| formula | symmetry | method | resistivity times mean free path along worst axis [×10⁻¹⁶ Ω m²] |
|---|---|---|---|
| Pd4PtCu3 intermetallic | Immm, no. 71 | r²SCAN | 17.3 |
| MgHf8 intermetallic | I4/mmm, no. 139 | r²SCAN | 29.3 |
| La3Rh7Pt2 intermetallic | R-3m, no. 166 | r²SCAN | 19.1 |
| La4Pd2Au5 | P2/m | r²SCAN | 21.5 |